O vacancy near the interface of amorphous Al2O3 on cubic bixbyite In2O3(001), 3.1 Å from interface 2 in a-Al2O3, coordinated by 3 Al by hybrid DFT (HSE06) (remark: one site in one model; one charge is only metastable; this method missed its lab check; includes rebonding) -> vertical level above valence band of bixbyite In2O3 (charge 0 to +1) 1.30 eV, relaxation energy after the vertical transition (charge 0 to +1) 2.03 eV, mass-weighted displacement ΔQ between the charge states (+1/0) 6.8 amu^½ Å